tetragonal Pb$_{2}$Co$_{2}$Y in I4/mmm; PBEsol; density of states within about 0.2 eV of the Fermi level: 0.837 states/eV per atom; spin polarisation near the Fermi level: 9.94 %; largest spin moment on one atom: 0.674 μB
monoclinic Cr$_{3}$Ti$_{3}$S in Cm, +2.4% biaxial (010) strain at constant perpendicular cell length; vdW-DF-cx; density of states within about 0.2 eV of the Fermi level: 0.737 states/eV per atom